Calculated properties

## NiPt3Ga (space group Cmcm)
r²SCAN results
modulus of the Ni atomic spin moment with SO coupling: 0.81 μ_B
net spin magnetisation including spin-orbit coupling: 1.06 μB per formula unit

## BaZn2GeSi (space group I4mm, no. 107)
r²SCAN results
Ba 5p PDOS per atom integrated over occupied states: 6.0
band center ε_5p − EF of occupied Ba states: -13.72 eV
Zn 3d PDOS per atom integrated over occupied states: 10
band center ε_3d − EF of occupied Zn states: -7.71 eV
Ge 4s PDOS per atom integrated over occupied states: 1.6
band center ε_4s − EF of occupied Ge states: -8.76 eV

## BaLa2CoO5 (space group Immm)
r²SCAN+U results
C44: 31.1 GPa
C55: 68.2 GPa
C66: 29.4 GPa

## ReO3Cl (space group P21/c, no. 14)
r²SCAN+rVV10 results
calculated SOC-corrected minimum direct gap: 4.00 eV

## ScNb3In2C2 (space group P3m1, no. 156)
r²SCAN results
Sc 3d PDOS per atom integrated over occupied states: 1.8
band center ε_3d − EF of occupied Sc states: -2.27 eV
Nb 4d PDOS per atom integrated over occupied states: 4.1
band center ε_4d − EF of occupied Nb states: -2.95 eV
In 5s PDOS per atom integrated over occupied states: 1.1
band center ε_5s − EF of occupied In states: -5.62 eV

## Sr4Nb2O9 (space group P63/m, no. 176)
r²SCAN+SOC results
r2SCAN+SOC band gap: 4.34 eV

## LaMgSi (space group Pnma, no. 62)
r²SCAN results
interband ε2 at 0.5 eV: 37
interband ε2 at 0.75 eV: 19
interband ε2 at 1 eV: 15
interband ε2 at 1.25 eV: 19
interband ε2 at 1.5 eV: 21
interband ε2 at 2 eV: 20

## Cs2AgCuBr4 (space group Fddd, no. 70)
r²SCAN+rVV10 results
electric field gradient Vzz at Cs: -7.08 ×10²¹ V/m²
EFG asymmetry parameter η at the Cs site: 0.21
abs(CQ) for Cs: 0.587 MHz
highest Cs NQR frequency: 0.125 MHz
electric field gradient Vzz at Ag: 1.74 ×10²¹ V/m²
EFG asymmetry parameter η at the Ag site: 0.92

## K2GeAs2 (space group Ibam, no. 72)
r²SCAN+rVV10 results
effective electron mass in the c direction: 1.0 m_e
me* along a: 1.2 m_e
b-axis electron effective mass: 1.6 m_e

## PuO2(SeO3) (space group P21/m, no. 11)
r²SCAN+rVV10 results
E_above_hull: 0.0 meV/atom
crystal binding energy relative to isolated atoms: 4.91 eV/atom
ρ: 6.53 g/cm³
ΔEf with SOC: -1.997 eV/atom

## TlPu2F8 (space group C2/m, no. 12)
r²SCAN+U results
Tl 6s PDOS per atom integrated over occupied states: 1.9
band center ε_6s − EF of occupied Tl states: -3.62 eV
Tl 6p PDOS per atom integrated over occupied states: 0.3
band center ε_6p − EF of occupied Tl states: -5.52 eV
Pu 6d PDOS per atom integrated over occupied states: 1.0
band center ε_6d − EF of occupied Pu states: -6.17 eV

## Sr2Au3Ga4Sb (space group P-4m2, no. 115)
r²SCAN results
average Bader charge of Sr: 1.43 e
average Bader charge of Au: -1.16 e
average Bader charge of Ga: 0.24 e
average Bader charge of Sb: -0.33 e

## YZn3Si (space group I4mm, no. 107)
r²SCAN results
ε1 at 633 nm: 3.6
imaginary permittivity ε″ at 633 nm: 27

## SrCuF6 (space group R-3m, no. 166)
r²SCAN results
abs(CQ) for Cu: 1.78 MHz
highest Cu NQR frequency: 1.01 MHz
electric field gradient Vzz at F: 22.1 ×10²¹ V/m²
EFG asymmetry parameter η at the F site: 0.23

## CsRb(NH2)2 (space group Pm, no. 6)
r²SCAN+rVV10 results
H 1s PDOS per atom integrated over occupied states: 0.5
barycentre of the filled part of the H 1s band referenced to the valence band edge Ev: -5.65 eV

## Ruddlesden–Popper Li2CaTa2O7 (space group Pnma, no. 62)
r²SCAN results
Bader volume averaged over Li sites: 3.1 Å^3
Bader volume averaged over Ca sites: 11.3 Å^3
Bader volume averaged over Ta sites: 9.0 Å^3
Bader volume averaged over O sites: 14.4 Å^3